Computed values

O vacancy with 2 H atoms added near the interface between amorphous Al₂O₃ and monolayer WSe₂, 1.7 Å into the amorphous Al2O3 from interface 1; HISS (remark: one site in one model; shallow levels aren't counted; includes a wider rearrangement of the stack); stable charge with the Fermi level at the VBM of monolayer WSe2 2 e; stable charge with the Fermi level at the CBM of monolayer WSe2 0.00 e